Simulation summary

When CrMnKTe2 (P42/mmc, no. 131) (transition: Néel) is calculated with r2SCAN linear response, Monte Carlo, the Néel temperature from linear-response theory is 504 K. When GaZnNa (Cmcm, no. 63) is calculated with r2SCAN, the net spin moment is 0.00 Bohr magnetons per atom. When AlSi4C4N (R3m) is calculated with HSEsol, the calculated Eg is 2.02 eV. We ran r2SCAN+rVV10 on GaAgTe2 (P-4m2, no. 115) and found that its calculated smallest valence-to-conduction band separation at the same k-point is 0.09 eV. In the lab, GaAgTe2 (chalcopyrite, I-42d) shows a band gap of 1.32 eV (direct).